DFT results

## Q³ α-cristobalite SiO2(101) surface (4.9 SiOH nm⁻²), gain peak (mostly the antisymmetric C-H stretch of CH3 bonded to Si; the lower in wavenumber of 2 such) in the infrared difference spectrum (after less before, reacting groups only, field normal to the surface, 20 cm-1 line width) of the step O-H* + SiMe3Cl → O-SiMe2Cl* + CH4, 1.6 nm² per periodic cell
r²SCAN+rVV10 results
remark: such values missed their lab check in r2SCAN+rVV10; the product may have lower forms
harmonic frequency: 3099 cm^-1

## Hf/N-terminated HfN(100) with adsorbed CH3CH2CH3
rev-vdW-DF2 results
remark: this method missed its lab check on binding energies; the program warned about an electronic state
ΔG_ads (harmonic approximation, 200 °C, 10 Pa): 0.73 eV
ΔG_ads (harmonic approximation, 300 °C, 10 Pa): 0.95 eV
ΔG_ads (harmonic approximation, 400 °C, 10 Pa): 1.17 eV

## C14 MgIr2, r2SCAN lattice parameters and atomic positions
HSE06 + Boltzmann transport with a constant mean free path results
remark: the same calculation in r2SCAN missed its lab check
nH(295 K) from the magnitude of the mean Hall coefficient: 2.43 ×10²² cm⁻³
μH(295 K) per nm of mean free path: 2.43 cm²/Vs

## Si, As_Si–Zn_Si pair, charge 0, spin 1/2, about Cs symmetry, nucleus: As with 3 Si at 2.39 Å and 1 Zn at 2.45 Å, part of the defect, 3.93 Å from the atom with the most spin
PBEsol on HSE06 geometries results
remark: the isotropic part lacks core polarization; in a test radical the isotropic part was over 25% off the all-electron value
isotropic hyperfine coupling to arsenic-75: -11.5 MHz
axial component T of the As-75 hyperfine tensor (A∥ = a_iso + 2T): 2.49 MHz